[r²SCAN] Pd4Au3Ga (space group I4/mmm): plasma frequency = 4.14 eV, rms Fermi velocity = 7.83 ×10⁵ m/s, resistivity times mean free path = 24.2 ×10⁻¹⁶ Ω m², lowest plasma frequency = 4.05 eV, highest plasma frequency = 4.29 eV, resistivity times mean free path along best axis = 23.2 ×10⁻¹⁶ Ω m²
[r²SCAN] Mn2ScSiC (space group #63) (remark: metallic, and in good metals electrons carry most of the heat): bulk over shear modulus = 1.81, longitudinal sound speed = 7.30 km/s, transverse sound speed = 4.12 km/s, mean sound speed = 4.58 km/s, Debye temperature = 584 K, minimum lattice thermal conductivity = 1.6 W/(m K)
[r²SCAN] ScAs (space group #194): interband ε2 (3 eV) = 14, interband ε2 (5 eV) = 9.6
[r²SCAN] antiferrodistortive TiEuO3: colour CIELAB (L*) = 37, colour CIELAB (a*) = 0.00, colour CIELAB (b*) = -15, colour CIELAB (C*) = 15